- α-cristobalite SiO2(101) with 4.9 single silanols per nm², band of the O-H stretch of weakly hydrogen-bonded OH bonded to Si (the higher in wavenumber of 2 such; one mode per cell) at the reacting site before the step Hf-O-H* + TiCl4 → Hf-O-TiCl3* + HCl (earlier: HfCl4 binds at O-H and loses Cl as HCl, then H2O replaces the grafted group's Cl with OH, releasing HCl (three times)), 1.6 nm² cell: r²SCAN+rVV10 average length of the stretching bonds 0.964 Å, Cartesian harmonic force constant k coupling the two atoms along their bond 49.1 eV/Å², H···O hydrogen-bond length 2.57 Å